Calculated properties

With rev-vdW-DF2, we obtain for the reaction BHCl2* → BCl2* + H* on Mo(110) a length of the breaking B-H bond in the transition state of 1.87 Å, an imaginary frequency of the transition state (magnitude, rigid slab) of 818 cm⁻¹, a net Bader charge of the adsorbate at the transition state of -1.01 e and a ZPE difference between transition state and initial state of -0.12 eV.